crystal & symmetry & theory & magnetization μ_0M (r2SCAN) [T] \\
\hline
MnAl$_{5}$ & R$\bar{3}$c & r2SCAN & 0.00 \\